Calculated properties

r2SCAN gives the (101) surface of beta-MoGe2 [I4/mmm] an E$_{surf}$ of 1.6 J m⁻².

r2SCAN predicts that the (20-23) surface of MgPt2Si [P63/mmc] has an E$_{surf}$ of 1.5 J m⁻².

r2SCAN gives a (101)-oriented surface of tetragonal K$_{3}$Cr$_{2}$V$_{2}$F$_{13}$ [I4/mmm] an E$_{surf}$ of 0.4 J m⁻².

r2SCAN predicts that a (112)-oriented surface of tetragonal Fe$_{3}$Ga$_{2}$ [I4/mmm] has an E$_{surf}$ of 1.6 J m⁻².

r2SCAN gives the (123) surface of TlAcW2O8 [I-4] (remark: perhaps lowered by a distortion) an E$_{surf}$ of 0.5 J m⁻².

r2SCAN gives a (010)-oriented surface of orthorhombic TlBa$_{4}$In$_{3}$O$_{10}$ [Pma2] an E$_{surf}$ of 1.0 J m⁻².

r2SCAN predicts that a (211)-oriented surface of tetragonal Li$_{8}$Sr [I4/mmm] has an E$_{surf}$ of 0.4 J m⁻².

r2SCAN predicts that the (0001) surface of Ca2MgTeO6 [R3] has an E$_{surf}$ of 0.9 J m⁻².

r2SCAN+rVV10 predicts that a (10$\bar{1}$)-oriented surface of monoclinic AuRuTe$_{4}$ [P2/m] has an E$_{surf}$ of 0.7 J m⁻².

r2SCAN predicts that a (101)-oriented surface of tetragonal LiCuMgSnS$_{4}$ [I$\bar{4}$] (remark: may be polar) has an E$_{surf}$ of 0.6 J m⁻².

r2SCAN gives a (101)-oriented surface of monoclinic LiCuGa$_{2}$O$_{4}$ [Pc] an E$_{surf}$ of 1.1 J m⁻².

r2SCAN+rVV10 gives a (102)-oriented surface of tetragonal Cd$_{6}$SnSe$_{4}$S$_{4}$ [P$\bar{4}$2m] (remark: may be polar) an E$_{surf}$ of 0.7 J m⁻².